First-principles data

formula & symmetry & system & method & remark & directionally averaged hole effective mass (harmonic mean) [m0] \\
\hline
hexagonal WO$_{3}$ & P6/mmm, No. 191 & +3% uniaxial strain along [1-100] & RPBE & doubtful & 1.871 \\
Li$_{2}$La$_{2}$Si$_{3}$O$_{10}$ & I4/mmm, No. 139 & - & PBEsol & - & 1.285 \\
Pb$_{3}$ZnSe$_{4}$ & P3m1, No. 156 & - & WC & - & 0.524 \\
GaAl3O6 & Pm & - & rSCAN & - & 0.818 \\